DFT results

1. SrTi2B2O7 (space group R32): r2SCAN meta-GGA largest spin moment on one atom 0.917 μB
2. Ge$_{2}$S$_{5}$SbV (space group #156): HSE03 largest spin moment on one atom 1.970 μB
3. Fe2SeTe, sheet: revPBE largest spin moment on one atom 1.883 μB
4. Mg$_{2}$Nb$_{2}$O$_{8}$V (space group #15): PBE+U largest spin moment on one atom 2.620 μB